First-principles data

compound; symmetry; method; volume dependence of the magnetic moment, ∂ln m/∂ln V; bulk modulus [GPa]
tetragonal Ti2VAu; P4_2/mmc, tetragonal; r²SCAN; 2.01; 146
CrRu3Al2; Cmmm; r²SCAN; 4.55; 228